Computed values

* SiO2/Si(111), Si atom (bonded to 1 F at 1.61 Å, 2 O at 1.63 Å and 1 Si at 2.32 Å; bonded to the added F; 1.3 Å into the amorphous SiO2 from the interface) at a Si dangling bond (backed by two O and one Si) with added F (charge 0; 1.6 Å into the amorphous SiO2 from the interface) in a stack: HSE06 (remark: one small model of the interface) ground-state IAO charge of Si 1.52 e
* SiO2 on the Si3N4 substrate, Si atom (bonded to 1 O at 1.64 Å and 3 N at 1.71 to 1.77 Å; 3.1 Å from the defect's centre; 1.7 Å into the amorphous Si3N4 from the interface) at an N dangling bond (backed by two Si) with Se in place of the N (charge +1; spin moment 1 μB; 4.2 Å into the amorphous Si3N4 from the interface) in a stack: HSE06 (remark: one small model of the interface) ground-state IAO charge of Si 1.54 e